Computed values

zinc-blende gallium(III) arsenide (space group F-43m, #216), palladium atom occupying a gallium lattice site, net spin 2 μB at charge +1 and 3 μB at charge 0 / r²SCAN + one-dimensional multiphonon theory with HSE06 coupling (remark: the spin is unsure; from an extrapolated curve; such values missed their lab check badly, and real capture can be far faster) / direct non-radiative multiphonon capture cross-section for holes at 300 K, defect initially in charge state 0: 3.7e-14 cm²
monoclinic zirconium dioxide (space group P21/c, #14), platinum atom occupying a zirconium lattice site, net spin 1 μB at charge -3 and 0 μB at charge -4, in a metastable form at charge -4 / HSE06 + one-dimensional multiphonon theory (remark: one charge is never the lowest (negative U); it has rearranged away from the named sites; the repulsion is overstated; such values missed their lab check badly, and real capture can be far faster) / electron capture cross section by direct multiphonon emission at 300 K for the defect in charge state -3: 5.4e-22 cm² / electron capture cross section by direct multiphonon emission at 150 K for the defect in charge state -3: 1.4e-24 cm² / electron capture cross section by direct multiphonon emission at 450 K for the defect in charge state -3: 7.6e-21 cm² / electron capture coefficient C_n at 300 K by direct multiphonon capture, initial charge state -3: 3.6e-15 cm³/s / local Arrhenius activation energy of the electron-capture cross-section σ_n at about 300 K, trap charge -3 before capture: 0.19 eV
wurtzite gallium(III) nitride (space group P63mc, #186), phosphorus atom occupying a nitrogen lattice site neighboring a nitrogen vacancy defect, net spin 1 μB at charge 0 and 0 μB at charge -1 / r²SCAN + one-dimensional multiphonon theory with HSE06 coupling (remark: depends on where the coupling is taken; such values missed their lab check badly, and real capture can be far faster) / electron capture cross section by direct multiphonon emission at 300 K for the defect in charge state 0: 5.6e-18 cm²
zinc-blende InP (space group F-43m), Pt on In's site, net spin 2 μB at charge +1 and 3 μB at charge 0 / HSE06 + one-dimensional multiphonon theory (remark: the spin is unsure; from an extrapolated curve; such values missed their lab check badly, and real capture can be far faster) / direct non-radiative multiphonon capture cross-section for holes at 300 K, defect initially in charge state 0: 9.8e-15 cm² / direct non-radiative multiphonon capture cross-section for holes at 150 K, defect initially in charge state 0: 5.4e-15 cm² / direct non-radiative multiphonon capture cross-section for holes at 450 K, defect initially in charge state 0: 1.3e-14 cm² / hole capture coefficient C_p at 300 K by direct multiphonon capture, initial charge state 0: 1.4e-07 cm³/s / E_a(σ_p) near 300 K, q = 0 before capture: 0.02 eV
rutile germania, germanium vacancy defect, net spin 1 μB at charge -3 and 0 μB at charge -4 / r²SCAN + one-dimensional multiphonon theory with HSE06 coupling (remark: from an extrapolated curve; other routes probably dominate; such values missed their lab check badly, and real capture can be far faster) / direct non-radiative multiphonon capture cross-section for holes at 300 K, defect initially in charge state -4: 5.6e-16 cm²
wurtzite aluminum nitride, silicon atom occupying an aluminum lattice site neighboring an aluminum vacancy defect, net spin 3 μB at charge +1 and 2 μB at charge 0 / DD-r²SCAN + one-dimensional multiphonon theory with HSE06 coupling (remark: the spin is unsure; from an extrapolated curve; such values missed their lab check badly, and real capture can be far faster) / direct non-radiative multiphonon capture cross-section for holes at 300 K, defect initially in charge state 0: 1.1e-18 cm²
beta-gallium(III) oxide (space group C2/m, #12), carbon atom occupying an oxygen lattice site neighboring an oxygen vacancy defect, on the O site with 3 Ga neighbours at a mean 1.91 Å and the O site with 4 Ga neighbours at a mean 2.01 Å, net spin 1 μB at charge +1 and 0 μB at charge 0, in a metastable form at charge +1 / r²SCAN + one-dimensional multiphonon theory with HSE06 coupling (remark: one charge is never the lowest (negative U); other routes probably dominate; depends on where the coupling is taken; such values missed their lab check badly, and real capture can be far faster) / electron capture cross section by direct multiphonon emission at 300 K for the defect in charge state +1: 6.8e-16 cm²
monoclinic IGZO (space group P2/m, #10), tungsten atom occupying an indium lattice site neighboring a gallium vacancy defect, with its cations ordered, on the In site with 6 O neighbours at a mean 2.19 Å, net spin 1 μB at charge +1 and 0 μB at charge 0, in a metastable form at charge +1 / r²SCAN + one-dimensional multiphonon theory with HSE06 coupling (remark: the same atoms are lower as another defect; other routes probably dominate; such values missed their lab check badly, and real capture can be far faster) / electron capture cross section by direct multiphonon emission at 300 K for the defect in charge state +1: 7.3e-20 cm²
bixbyite indium(III) oxide, interstitial fluorine, net spin 2 μB at charge +1 and 1 μB at charge 0 / DD-r²SCAN + one-dimensional multiphonon theory with HSE06 coupling (remark: the same atoms are lower as another defect; from an extrapolated curve; other routes probably dominate; such values missed their lab check badly, and real capture can be far faster) / electron capture cross section by direct multiphonon emission at 300 K for the defect in charge state +1: 6.4e-21 cm²
monoclinic hafnia, oxygen divacancy, on the O site with 4 Hf neighbours at a mean 2.20 Å and the O site with 4 Hf neighbours at a mean 2.20 Å, net spin 1 μB at charge -1 and 0 μB at charge -2 / HSE06 + one-dimensional multiphonon theory (remark: the spin is unsure; other routes probably dominate; such values missed their lab check badly, and real capture can be far faster) / electron capture cross section by direct multiphonon emission at 300 K for the defect in charge state -1: 8.5e-20 cm² / electron capture cross section by direct multiphonon emission at 150 K for the defect in charge state -1: 2.4e-20 cm² / electron capture cross section by direct multiphonon emission at 450 K for the defect in charge state -1: 1.4e-19 cm² / electron capture coefficient C_n at 300 K by direct multiphonon capture, initial charge state -1: 8e-13 cm³/s / local Arrhenius activation energy of the electron-capture cross-section σ_n at about 300 K, trap charge -1 before capture: 0.04 eV
cubic diamond (carbon), NV center, net spin 2 μB at charge -1 and 1 μB at charge -2 / HSE06 + one-dimensional multiphonon theory (remark: from an extrapolated curve; other routes probably dominate; such values missed their lab check badly, and real capture can be far faster) / electron capture cross section by direct multiphonon emission at 300 K for the defect in charge state -1: 6e-20 cm² / electron capture cross section by direct multiphonon emission at 150 K for the defect in charge state -1: 5.8e-21 cm² / electron capture cross section by direct multiphonon emission at 450 K for the defect in charge state -1: 2e-19 cm² / electron capture coefficient C_n at 300 K by direct multiphonon capture, initial charge state -1: 1e-12 cm³/s / local Arrhenius activation energy of the electron-capture cross-section σ_n at about 300 K, trap charge -1 before capture: 0.08 eV
β-silicon nitride, phosphorus atom occupying a silicon lattice site neighboring interstitial oxygen, net spin 1 μB at charge -2 and 0 μB at charge -3, in a metastable form at charge -2 / HISS + one-dimensional multiphonon theory with HSE06 coupling (remark: it has rearranged away from the named sites; one charge is never the lowest (negative U); the repulsion is overstated; such values missed their lab check badly, and real capture can be far faster) / electron capture cross section by direct multiphonon emission at 300 K for the defect in charge state -2: 2e-22 cm²
HfZrO4 (space group Pc), Ta on Hf's site next to interstitial H, net spin 0 μB at charge +2 and 1 μB at charge +1 / r²SCAN + one-dimensional multiphonon theory with HSE06 coupling (remark: one charge is never the lowest (negative U); the pair isn't bound at some charges; from an extrapolated curve; near or past the s-wave limit, so it only shows fast capture; such values missed their lab check badly, and real capture can be far faster) / electron capture cross section by direct multiphonon emission at 300 K for the defect in charge state +2: 1.3e-13 cm²
alpha-Al2O3 (space group R-3c), C on O's site next to interstitial H, net spin 0 μB at charge +1 and 1 μB at charge 0 / r²SCAN + one-dimensional multiphonon theory with HSE06 coupling (remark: a lower electronic state was found; one vibration describes it poorly; depends on where the coupling is taken; such values missed their lab check badly, and real capture can be far faster) / direct non-radiative multiphonon capture cross-section for holes at 300 K, defect initially in charge state 0: 5.6e-15 cm²
α-quartz SiO2 (space group P3221), P on Si's site next to P on Si's site, net spin 1 μB at charge +1 and 0 μB at charge 0 / r²SCAN + one-dimensional multiphonon theory with HSE06 coupling (remark: one charge is never the lowest (negative U); one vibration describes it poorly; such values missed their lab check badly, and real capture can be far faster) / direct non-radiative multiphonon capture cross-section for holes at 300 K, defect initially in charge state 0: 2.3e-17 cm²
rutile SnO2 (space group P42/mnm), Cr on Sn's site, net spin 1 μB at charge +1 and 2 μB at charge 0 / r²SCAN + one-dimensional multiphonon theory with HSE06 coupling (remark: the spin is unsure; the carrier changes its orbital on the way; other routes probably dominate; such values missed their lab check badly, and real capture can be far faster) / electron capture cross section by direct multiphonon emission at 300 K for the defect in charge state +1: 3.8e-21 cm² / direct non-radiative multiphonon capture cross-section for holes at 300 K, defect initially in charge state 0: 1.9e-19 cm²
wurtzite ZnO (space group P63mc), Na on Zn's site next to a vacancy of O, net spin 1 μB at charge 0 and 0 μB at charge -1 / r²SCAN + one-dimensional multiphonon theory with HSE06 coupling (remark: one charge is never the lowest (negative U); such values missed their lab check badly, and real capture can be far faster) / electron capture cross section by direct multiphonon emission at 300 K for the defect in charge state 0: 9.8e-16 cm²
hexagonal La2O3 (space group P-3m1), Bi on La's site, net spin 1 μB at charge -1 and 0 μB at charge -2 / HISS + one-dimensional multiphonon theory with HSE06 coupling (remark: one charge is never the lowest (negative U); the same atoms are lower as another defect; depends on where the coupling is taken; such values missed their lab check badly, and real capture can be far faster) / electron capture cross section by direct multiphonon emission at 300 K for the defect in charge state -1: 9.1e-17 cm²
C-type yttria, manganese atom occupying an yttrium lattice site, on the Y site with 6 O neighbours at a mean 2.28 Å, net spin 3 μB at charge +1 and 4 μB at charge 0 / HISS + one-dimensional multiphonon theory with HSE06 coupling (remark: the host also self-traps holes; such values missed their lab check badly, and real capture can be far faster) / direct non-radiative multiphonon capture cross-section for holes at 300 K, defect initially in charge state 0: 8e-17 cm²
diamond cubic silicon, sulfur substitutional neighboring a sulfur substitutional, net spin 1 μB at charge +1 and 0 μB at charge 0 / DD-r²SCAN + one-dimensional multiphonon theory with HSE06 coupling (remark: depends on the cell's size; from an extrapolated curve; other routes probably dominate; such values missed their lab check badly, and real capture can be far faster) / electron capture cross section by direct multiphonon emission at 300 K for the defect in charge state +1: 7.2e-17 cm²
orthorhombic disilicon dinitride oxide (space group Cmc21, #36), cobalt atom occupying a silicon lattice site, net spin 6 μB at charge +1 and 5 μB at charge 0 / HSE06 + one-dimensional multiphonon theory (remark: such values missed their lab check badly, and real capture can be far faster) / direct non-radiative multiphonon capture cross-section for holes at 300 K, defect initially in charge state 0: 2.3e-15 cm² / direct non-radiative multiphonon capture cross-section for holes at 150 K, defect initially in charge state 0: 1.7e-15 cm² / direct non-radiative multiphonon capture cross-section for holes at 450 K, defect initially in charge state 0: 3e-15 cm² / hole capture coefficient C_p at 300 K by direct multiphonon capture, initial charge state 0: 1.8e-08 cm³/s / E_a(σ_p) near 300 K, q = 0 before capture: 0.02 eV
cubic scandia, scandium vacancy defect, on the Sc site with 6 O neighbours at a mean 2.12 Å, net spin 0 μB at charge +1 and 1 μB at charge 0 / HISS + one-dimensional multiphonon theory with HSE06 coupling (remark: the spin is unsure; may be a broken-symmetry spin state; from an extrapolated curve; near or past the s-wave limit, so it only shows fast capture; such values missed their lab check badly, and real capture can be far faster) / direct non-radiative multiphonon capture cross-section for holes at 300 K, defect initially in charge state 0: 1.1e-14 cm²
fluorite calcium fluoride, interstitial hydrogen, net spin 0 μB at charge +1 and 1 μB at charge 0 / r²SCAN + one-dimensional multiphonon theory with HSE06 coupling (remark: one charge is never the lowest (negative U); one vibration describes it poorly; from an extrapolated curve; other routes probably dominate; such values missed their lab check badly, and real capture can be far faster) / electron capture cross section by direct multiphonon emission at 300 K for the defect in charge state +1: 7.9e-22 cm²
3C-silicon carbide (space group F-43m, #216), copper atom occupying a silicon lattice site, net spin 3 μB at charge 0 and 2 μB at charge -1 / HISS + one-dimensional multiphonon theory with HSE06 coupling (remark: the spin is unsure; other routes probably dominate; such values missed their lab check badly, and real capture can be far faster) / direct non-radiative multiphonon capture cross-section for holes at 300 K, defect initially in charge state -1: 7.5e-22 cm²